DFT results

| Formula | Symmetry | System | Theory | Remark | Result |
|---|---|---|---|---|---|
| clean β-Si3N4(0001) surface | - | band of the C-H stretch of CH3 bonded to N (the higher in wavenumber of 2 such; one mode per cell) at the reacting site after the step SiMe3(NMe2) → SiMe3* + NMe2*, 1.5 nm² cell | r2SCAN+rVV10 | such values missed their lab check in r2SCAN+rVV10; the product may have lower forms | harmonic wavenumber 3047 cm⁻¹; ν_anh (Morse estimate) 2909 cm⁻¹; harmonic vibrational frequency upon H-to-D isotopic substitution 2249 cm⁻¹ |
| bare monoclinic HfO2(-111) | - | one impact of a neutral 50 eV Ar atom, incident at 30° from the normal, on a line that passes 0.55 Å from Hf 1.2 Å below the top and 1.68 Å from O 0.6 Å below the top, slab at 0 K | r2SCAN+rVV10 on r2SCAN geometries | not checked against measurements; one trajectory, not a mean | post-impact energy of the relaxed slab and all species leaving it, kinetic energy excluded, with respect to the original slab and the isolated projectile 3.98 eV |
| Au(100) surface carrying 3.0 adsorbed sulfur atoms per nm², with no termination before adsorption | - | 1.34 nm² cell | r2SCAN+rVV10 | from a provisional projection | mean ICOHP in the starting surface of the gold–gold back bonds that remain intact, surface Au subsequently bonded to 1 added S -0.71 eV; mean ICOHP of the intact Au–Au back bonds after modification, for surface Au bonded to 1 added S -0.65 eV |
| hydroxylated (0001) surface of hexagonal La2O3 with 10.0 OH groups per nm² | - | F atom (bonded to La of the surface; accepting 3 H bonds from O) of reacted F2 (split into 2 × F (on La)), coverage 0.83 per nm² | PBEsol ΔSCF on r2SCAN+rVV10 geometries | not checked against measurements; one of several forms of this termination; the surface is metastable, as it has a lower form; other products may be lower; a little less sure, as it converged slowly | F 1s binding energy minus that of F bonded to F in gaseous F2 -10.10 eV |
| diamond cubic Si | - | nearest-neighbor Zn_Si–Cr_i pair, charge 0, spin 2, about Cs symmetry, nucleus: Si with 4 Si at 2.33 to 2.41 Å and 1 Cr at 2.55 Å, 2.55 Å from the atom with the most spin | DD-PBE0 on HSE06 geometries | the isotropic part lacks core polarization | ²⁹Si a_iso 8.96 MHz; anisotropic ²⁹Si hyperfine constant b (A∥ = a + 2b) 0.83 MHz |
| quartz (SiO2) | P3_221 | nearest-neighbor Zr_Si–K_i pair, charge +1, atom: O with 1 Si at 1.61 Å, 1 Zr at 1.96 Å and 1 K at 2.96 Å, 2.0 Å from the defect | r2SCAN ΔSCF | such values missed their lab check | O 1s XPS chemical shift relative to the defect-free host -0.14 eV; initial-state component of the oxygen 1s XPS chemical shift, referenced to the defect-free host 0.54 eV; screening contribution to the O 1s binding-energy shift with respect to the pristine crystal -0.68 eV |
| near-interface P vacancy in a pseudomorphic In0.5Ga0.5P/GaAs(001) heterostructure | - | 0.7 Å into the In0.5Ga0.5P from interface 1, at a site bonded to 3 Ga + 1 In | hybrid DFT (HSE06) | one site in one model; this method missed its lab check | effective electron correlation energy, U_eff, of the defect in charge state +2 -0.37 eV; effective electron correlation energy, U_eff, of the defect in charge state +1 1.13 eV |
| AlN(0001) with a 3:4 ratio of adsorbed F to top-layer Al | - | Al atom (bonded to 2 C and Cl, and to F of the surface) of intact adsorbed AlMe2Cl, coverage 1.00 per nm² | HSE06 ΔSCF on r2SCAN+rVV10 geometries | its lab check passed, but had no case like this; the slab has an unscreened polarization field; the slab's own field lowers the top's lines by roughly 0.55 eV against the substrate's; at best metastable, as a reacted form is lower; a bond of the surface opens | E_B(Al 2p3/2) − E_B(substrate Al 2p3/2) 1.12 eV |
| amorphous indium lanthanum oxide with In:La = 5:1 | - | - | DFT (r2SCAN) | a learned potential made the glass; not checked against measurements | O coordination number distribution, CN = 3 15 %; O coordination number distribution, CN = 4 79 %; O coordination number distribution, CN = 5 6 % |
| the transition state of the gas-phase protolysis Al(C2H5)2I + HI → Al(C2H5)I2 + C2H6 | - | singlet path | ωB97X-D3(BJ) | - | length of the forming H–C bond 1.74 Å; Mayer's bond order for the nascent hydrogen-carbon bond 0.13 |
| a-InGaO (In:Ga = 1:5) | - | O atom (bonded to 2 In and 2 Ga; 3.21 Å from the defect) at an O vacancy (charge 0; the missing O was bonded to 1 In and 2 Ga; nearest metals Ga at 1.5 Å, In at 1.8 Å, Ga at 2.3 Å, Ga at 3.2 Å and Ga at 3.4 Å) | DFT (r2SCAN) | not checked against measurements; a learned potential made the glass; with the core hole its sign may differ | initial-state contribution to the O 1s binding energy shift from the average over O atoms in the defect-free film 0.18 eV; initial-state chemical shift of the O 1s XPS binding energy from the same atom's defect-free value -0.25 eV |
| otherwise hydrogen-covered InN(0001) surface | - | reaction NH3(g) + C2H5* → NH2* + C2H6(g) (exchange with a surface group; the molecule's H atom bonds to the surface group's C atom, and the rest of the molecule stays on the surface) at a surface In atom, H on three top atoms in four, a neighbouring In bears H, 1.30 nm² cell | rev-vdW-DF2//r2SCAN+rVV10 | not checked against measurements | pre-reaction adsorption energy, negative when bound -1.38 eV; energy change on going from the separated reactants to the separated products -0.71 eV; reaction energy ΔE, separated reactants → adsorbed products (before desorption) -0.52 eV |
| ZrF4 in the amorphous phase | - | reaction Zr* + 4 F* + 4 CH3OH(g) → Zr vacancy + Zr(OCH3)4(g) + 4 HF(g) at a top Zr atom (originally bonded to 6 F), 1.39 nm² cell | r2SCAN+rVV10 | this method missed its lab check on which materials etch; one site of one small amorphous model | ΔE_rxn per atom removed (overall reaction) 4.91 eV |
| clean Si0.5Ge0.5(100)-p(2×2) with buckled dimers | - | reacted O2 (split into O (on Si) and O (on Ge and Si)), coverage 0.82 per nm² | r2SCAN on r2SCAN+rVV10 geometries | one random arrangement of the alloy; other products may be lower | change in the vacuum energy level from the adsorbate-free to the adsorbate-covered surface 0.20 eV |
| glassy Zr2Al2O7 | - | reaction Al-O + H2 → Al-H + H-O of one molecule with one Al-O bond, at one 1.81 Å bond picked for a low product, with the attacked Al bonded to 5 O, and the leaving O to 2 Al and 1 Zr at angles of 104° and 136° to the bond | PBE0-D3(BJ) on r2SCAN+rVV10 geometries | barely checked against measurements; a learned potential made the glass; probably about 0.2 eV too low, to judge by coupled cluster on molecules; the search is unsure in glasses with a metal; the attacked bond doesn't fully break | transition state energy E_TS (referenced to the free gas and pristine glass) 1.61 eV; energy barrier relative to the most stable pre-reaction complex at the bond 0.82 eV |
| 4H-SiC | P6_3mc | Tc_Si, 4H polytype, charge +1, spin 1, on the quasi-cubic site of Si, about C3v symmetry, nucleus: Tc with 4 C at 1.97 to 1.99 Å, part of the defect and with the most spin | DD-PBE0 on HSE06 geometries | - | Voronoi spin population of the atom 1.505 electrons |
| Mn diffusion along the coincidence interface of Ru(0001) with Ti-terminated TiN(111) | - | matched at 16:13 surface cells, rotated by 13.9°, TiN strained by 0.3% and 0.3% | DFT-PBEsol | the same calculation in r2SCAN missed its lab check; an idealized interface | energy of substitutional Mn relative to the lowest-energy Mn configuration there 0.00 eV; energy of the Mn–vacancy complex on Ru sites above the most stable Mn configuration there 1.78 eV; interstitial or interstitialcy Mn defect energy, with the most stable Mn state there as zero 3.21 eV |
| MoI4* → MoI3* + I* on Mo(110) already carrying 23.2 × 10¹⁴ B adatoms/cm² | - | 1.12 nm² cell | RPBE//rev-vdW-DF2 | the saddle is mainly another motion than the bond's breaking | forward barrier E_a,fwd, referenced to the adsorbed reactant 0.07 eV; E_TS relative to the gas-phase reactant -1.97 eV |
| RuO4 over chlorinated rutile TiO2(110) bearing Cl at 2.6 nm⁻² in terminal and 2.6 nm⁻² in bridging sites | - | coverage 0.87 per nm², intact | r2SCAN+rVV10 | not checked against measurements; depends on the slab's thickness | E_slab+ads − E_slab − E_ads,free -1.19 eV |
| gaseous CoCp(PF3)⁻ | - | doublet, anion of: (cyclopentadienyl)(trifluorophosphine)cobalt | ωB97X-D3(BJ) | - | Hirshfeld charge of the cobalt atom -0.12 e; charge on the Cp moiety from Hirshfeld population analysis -0.44 e; q_Hirshfeld(PF3) -0.44 e; integrated spin density on the Co atom (Hirshfeld partitioning) 1.18; Hirshfeld α − β electron population of the cyclopentadienyl ligand 0.03; Hirshfeld group spin population of the PF3 fragment -0.21 |
| the aqueous equilibrium [Pt(OH)4(H2O)2] + C2H5NO2 ⇌ [Pt(C2H4NO2)(OH)3(H2O)] + 2 H2O | - | ligand, in any protonation state: glycinate | LC-ωPBE-D3(BJ)/SMD//B3LYP-D4 with no outer waters | not checked against measurements, and ωB97M-V/SMD's mean absolute error on binding constants is 9.3 log units | common logarithm of the reaction equilibrium constant at 25 °C 18.0 |
| reconstructed hydroxylated tetragonal SrTiO3(001), SrO-terminated, with OH bridging two Sr and lattice OH, after replacing 3.3 OH per nm² by F | - | 1.21 nm² cell | r2SCAN+rVV10 | - | number of back bonds broken in the simulation cell 0 |
| pristine (110) facet of W | - | ordered monolayer of the carboxylic acid C8H8O2 (R-COOH → RCOO* + ½ H2, R = benzyl), 4.04 molecules per nm², 2 per cell | r2SCAN+rVV10 on rev-vdW-DF2 geometries | not checked against measurements | SAM formation energy per molecule vs the unfunctionalized surface and gas-phase precursor (negative if exothermic) -2.76 eV; substrate work function before coating 5.01 eV |
| GaN(0001) with 3 Cl per 4 outermost Ga atoms | - | etch step *GaCl + *N + HF(g) + HF(g) → *GaCl-F + *N-H + HF(g), where F is shared with Ga and Ga (HF splitting its H-F bond over GaCl and N, with a second HF as the proton's relay), at a site where one N atom starts bonded to Ga at 1.93, Ga at 1.94, Ga at 1.95, Ga at 1.98 Å, 1.05 nm² cell | ωB97M-V//r2SCAN+rVV10 | not checked against measurements; other bonds change too; the polar slab has an unscreened field | coadsorption energy of the two molecules before reaction (negative = bound) -0.97 eV; ΔE_rxn (separated reactants → separated products, most favourable site found) 0.40 eV |